First-principles data

When Ta(CH<sub>3</sub>O)<sub>2</sub>(CH<sub>3</sub>)<sub>3</sub> + Al(CH<sub>3</sub>)<sub>3</sub> → Ta(CH<sub>3</sub>O)(CH<sub>3</sub>)<sub>4</sub> + Al(CH<sub>3</sub>O)(CH<sub>3</sub>)<sub>2</sub> (gas-phase ligand exchange) is calculated with r2SCAN-D4//ωB97X-D3(BJ) (remark: not checked against measurements), the Δ<sub>r</sub>H(298 K) is 61.9 kJ mol⁻¹.

We ran rev-vdW-DF2 on Ni(CH2CHCH2)Cp adsorbed on Al/Ni-terminated NiAl(110) precovered with 3.0 (Cp) per nm² (1.64 nm² surface supercell) and found that its r<sub>max</sub>(Ni–C), adsorbate-internal bonds is 2.15 Å and its maximum C-C bond length within the adsorbate is 1.45 Å.